DFT results

Calculations on Cs2FeCdSi6N6 [Fm-3m, cubic] with LDA yield a volume of 26.2 Å³ per atom.